Simulation summary

With PET-MAD-S 1.6 (machine-learned potential), we obtain for V_Mg^× (12-fold site) in hexagonal Ga2CuMg6 [P-62m] (27-atom cell, from the pure elements) a formation energy E_f of 1.2 eV.

Calculations on V_Si^× (site 2 of 3) in tetragonal AlRh3Ca2Si4 [P-4m2] (30-atom cell, from the pure elements) with SevenNet-0 (machine-learned potential) yield a formation energy E_f of 1.7 eV.

Calculations on P_In^× (site 2 of 8) in rhombohedral ordered InP0.375As0.625 [R3m] (48-atom cell, from the pure elements) with r²SCAN+D4 (remark: doubtful: it includes the strain energy of another functional's geometry) yield a formation energy E_f of 2.7 eV.

Calculations on Ni_Al^× (site 3 of 9) in trigonal Al9NiPt5 [P3m1] (45-atom cell, from the pure elements) with hybrid DFT (HSE06) (remark: doubtful: it includes the strain energy of another functional's geometry) yield a formation energy E_f of 2.2 eV.